DFT results

Within PBE0-D3(BJ)//ωB97X-D3(BJ), the gas-phase dissociative electron attachment e⁻ + AlHMe2 → AlHMe⁻ + CH3 (remark: not checked against measurements) is found to have a thermochemical threshold energy at 0 K of 2.55 eV.

the reactant complex of the gas-phase reaction Si(CH3)3(N(CH3)2) + SiF(OH)(OSiH3)2 → Si(CH3)3(OSiF(OSiH3)2) + HN(CH3)2 (singlet; second reactant: a molecular model of a silanol beside a fluoride; surface modeled: silica) was studied in PBE0-D3(BJ)//ωB97X-D3(BJ) (remark: not checked against measurements), where its enthalpy at 298 K relative to the separated reactants equals -54.7 kJ/mol.

The reaction ZrCp(NMe2)3 → C11H22N3Zr* + H* (by C-H scission; ZrCp(NMe2)3 = (cyclopentadienyl)tris(dimethylamido)zirconium) on clean W(110) surface (1.13 nm² cell) was studied in r2SCAN+rVV10 (remark: crowded by its periodic images), where its C-H distance at the transition state (a bond that the reaction breaks) equals 1.46 Å, its lower bound on the transition state's imaginary frequency equals 1120 cm-1 and its zero-point correction to the transition-state energy (relative to the separated reactants) equals -0.10 eV.

substitutional N at the O site in amorphous InGaZnO4 (at an O site originally bonded to Zn at 1.96 Å, In at 2.03 Å, In at 2.08 Å) was studied in r²SCAN (remark: a learned potential made the glass; not checked against measurements, and a related check on crystals missed; the RPA puts such levels lower in energy; one site in one model; in a larger cell the conduction band may take its electrons), where its transition level below conduction band (+1/-1) equals 0.60 eV.

Within r²SCAN, B substituting for Si in zincblende Ge0.5Si0.5 in #216 (ordered model, charge -1) is found to have an on-site force constant of B (in any direction) of 11.8 eV/Å².

Within r2SCAN+rVV10, wurtzite Al0.75Sc0.25N with Gd on 16.7% of the cation sites (stress-free, one quasi-random Al28Sc12Gd8N48 cell, lowest unconstrained path found for polarization reversal in 48 formula units) (remark: not checked against measurements) is found to have a switching barrier of 48.6 meV per formula unit.

Within rev-vdW-DF2, SiBr2Cl adsorbed on Mo/Si-terminated tetragonal MoSi2(110) is found to have a net Bader charge on the adsorbate of -0.60 e, a work function change on adsorption (one adsorbate per 1.25 nm²) of 0.47 eV and a highest harmonic wavenumber of the adsorbate of 510 cm-1.

gaseous RuF(CO)4 (name: tetracarbonylfluororuthenium) was studied in binary-encounter-Bethe (BEB) theory on Hartree-Fock orbitals with an ωB97M-V threshold (remark: not checked against measurements; Hartree-Fock's electronic state may differ from DFT's), where its total electron-impact ionization cross section at 50 eV equals 12.6 Å², its total electron-impact ionization cross section at 70 eV equals 14.5 Å², its total electron-impact ionization cross section at 100 eV equals 15.1 Å², its total electron-impact ionization cross section at 200 eV equals 13.3 Å², its total electron-impact ionization cross section at 500 eV equals 8.52 Å² and its total electron-impact ionization cross section at 1000 eV equals 5.35 Å².

the reaction NiCl* → Ni* + Cl* on Al/Ni-terminated NiAl(110) precovered with 7.5 AlCl per nm² (0.94 nm² cell) was studied in RPBE//rev-vdW-DF2 (remark: the layer rearranges into a higher form than its reference, and a lower one may exist; an adsorbed state may be short-lived; the barrier may be far too high, as the top wasn't joined to the reactant; no saddle, as the path falls straight to the products), where its energy of the proposed path's top above the separately adsorbed products equals 1.11 eV.

Within GGA-PBEsol, an SnS-type monolayer of GeSe (at +4% strain along the zigzag axis with the other axis held, uniform polarization reversal at fixed lattice) (remark: not checked against measurements; rough) is found to have a barrier out of a deeper well on the path of 11 meV per 4-atom cell.

Within PBEsol + Landauer transport, the Al-terminated θ-CuAl2(110) / C54 TiSi2(001) junction (listed from the bottom up, strained by up to 1.4%, each crystal's close-packed rows turned from the last one's by 1°, with a the shortest axis and c the longest) (remark: the same calculation in r2SCAN missed its lab check on sharp joins of pure metals; an idealized interface; may not be converged; a lower structure may exist) is found to have a specific resistance of 3.61 fΩ m², a mean electron reflection probability (incident from the lower CuAl2) of 78.6 %, a mean electron reflection probability (incident from the upper TiSi2) of 62.9 % and a Landauer conductance per area of 0.1962 ×10¹⁵ S/m².

Within r2SCAN+rVV10, anatase TiO2 with 1 Sr for Ti and 2 F for O in 16 formula units (lowest arrangement found, stress-free) (remark: this method missed its lab check; the rutile cell can't hold a distortion that may lower it; these methods wrongly put other TiO2 phases below rutile) is found to have an energy relative to the rutile phase of -60.6 meV per formula unit.

Within r2SCAN+rVV10, the reaction H* + H* → H2(g) (recombinative desorption) at the two atoms of one dimer (Ge-H and Ge-H) on strained Ge0.875Sn0.125(001)-(2×1):H, lattice-matched in plane to Ge (strain −1.9%) (2.56 nm² cell) (remark: one random arrangement of the alloy) is found to have a H-H distance at the transition state (a bond that the reaction forms) of 1.05 Å, a Ge-H distance at the transition state (a bond that the reaction breaks, shorter of two) of 1.72 Å, a Ge-H distance at the transition state (a bond that the reaction breaks, longer of two) of 1.94 Å and a lower bound on the transition state's imaginary frequency of 1172 cm-1.

Within ωB97M-V//ωB97X-D3(BJ), the gas-phase dissociation BMe2(NCO)⁺ → BMe(NCO)⁺ + CH3 (remark: not checked against measurements) is found to have a dissociation energy at 0 K of 0.61 eV.

Interstitial N in Co in Fm-3m (ferromagnetic, under 1 bar each of NH3 and H2, if no compound forms) was studied in RPBE (remark: this method missed its lab check on heats of solution), where its log10 of the solubility in N atoms per host atom (100 °C) equals -15.3, its log10 of the solubility in N atoms per host atom (400 °C) equals -7.9 and its log10 of the solubility in N atoms per host atom (800 °C) equals -4.3.

Mg on Ti's site in TiAl3 in I4/mmm (rich limits set by the pure elements or spontaneous vacancies, ignoring other compounds) was studied in r²SCAN (remark: not checked against measurements), where its solution energy (Ti-rich, Mg from bulk Mg) equals 2.17 eV and its solution energy (Al-rich, Mg from bulk Mg) equals 0.43 eV.